First-principles data

La5Cr5O14 (C2/c, monoclinic), (510)-oriented surface by r2SCAN+U → surface energy 1.43 J/m^2
Mn4Co3Ni (P4/mmm, tetragonal) by DFT-r2SCAN → volume 12.2 Å^3/atom
NaCaAlIrO6 (P4/n, tetragonal) by r2SCANh → total magnetic moment per atom 0.00 μ_B/atom
monoclinic Pb3(PO4)2 (C2/c, monoclinic) by r2SCANh → total magnetic moment per atom 0.00 μ_B/atom
NdInSiO5 (C2/c), no spin by DFT-r2SCAN → ρ_calc 5.64 g/cm^3
Mn7Ti4O18 (P3, trigonal), transition: either by HSE06 fit to orders → Weiss temperature θ from exchange constants fitted to HSE06 spin-configuration energies -506 K
GaAl(AsO4)2 (P2_1/m, monoclinic) by DFT-HSE06 → total magnetic moment per atom 0.00 μ_B/atom
FeCoAu2 (P4/nmm, tetragonal) by DFT-r2SCAN → ρ_calc 14.37 g/cm^3, energy above the convex hull of competing phases 142 meV atom⁻¹, E_coh 4.03 eV atom⁻¹, total DOS at the Fermi energy 0.43 per eV per atom
Cu3In2Ga3P2S6 (I-43m, cubic) by the study of doping limits (r2SCAN+rVV10, against HSE06's band edges) → p-type doping limit relative to the valence band maximum 0.28 eV, n-type doping limit below the conduction band minimum 0.38 eV
RbLi(NO3)2 (Pc), start: r²SCAN by GW (G₀W₀@r2SCAN) → calculated E_gap 7.93 eV
Au2Sn2O3 (P-1, triclinic) by r2SCAN+rVV10 → total magnetic moment per atom 0.00 μ_B/atom
MgGe2Se5 (C222_1, orthorhombic) by r2SCAN+rVV10 → volume 25.1 Å^3/atom
La2NbO4 (Cm, monoclinic) by DFT-r2SCAN → formation energy per atom -3.21 eV atom⁻¹
In2Te3 (P2/m, monoclinic) by r2SCAN+rVV10 → ρ_calc 5.64 g/cm^3, E_coh 2.96 eV atom⁻¹, total DOS at the Fermi energy 0.118 per eV per atom; vs experiment: In2Te3 (F-43m): cohesive energy = 2.72 eV per atom (heats of formation); In2Te3 (β, sphalerite, F-43m): density = 5.73 g/cm³
NiAl3O6 (R3, rhombohedral) by r2SCAN+U → volume 8.7 Å^3/atom
Al2CrO5 (Cmcm, orthorhombic) by DFT-HSE06 → maximum local magnetic moment 1.60 Bohr magnetons, magnetisation μ_0M 0.00 T, ferromagnetic stabilization energy relative to the lowest competing magnetic order -6 meV per magnetic atom
AgTiNbO5 (P2_1/c, monoclinic) by DFT-r2SCAN → formation energy per atom -2.53 eV atom⁻¹
ZrO2 (Pa-3, cubic), (111)-oriented surface by DFT-r2SCAN → surface energy 0.87 J/m^2; vs experiment: ZrO2 (monoclinic, P21/c): mean surface energy = 2.9 J/m² (surface enthalpy, hydrated surface, averaged over facets, calorimetry on nanoparticles)
Co3NiIn6 (P3m1, trigonal), spin-restricted by DFT-r2SCAN → formation energy per atom 0.05 eV atom⁻¹
SiTeO5 (P2_12_12_1, orthorhombic) by r2SCAN+rVV10 → calculated minimum direct energy gap 3.16 eV
MnCoNi5Al3 (R3m, rhombohedral) by DFT-r2SCAN → ρ_calc 7.02 g/cm^3, energy above the convex hull of competing phases 56 meV atom⁻¹, E_coh 4.65 eV atom⁻¹, total DOS at the Fermi energy 0.52 per eV per atom
Zn2S3 (P2_1, monoclinic) by r2SCAN+rVV10 → ρ_calc 3.60 g/cm^3, energy above the convex hull of competing phases 25 meV atom⁻¹, E_coh 3.27 eV atom⁻¹
MnFeF6 (C2/c, monoclinic) by r2SCAN+U → maximum local magnetic moment 4.08 Bohr magnetons, magnetisation μ_0M 0.00 T, ferromagnetic stabilization energy relative to the lowest competing magnetic order -61 meV per magnetic atom
Ba3Mo2As4 (C2/m, monoclinic) by DFT-r2SCAN → ρ_calc 5.67 g/cm^3, energy above the convex hull of competing phases 36 meV atom⁻¹, E_coh 4.15 eV atom⁻¹, total DOS at the Fermi energy 0.50 per eV per atom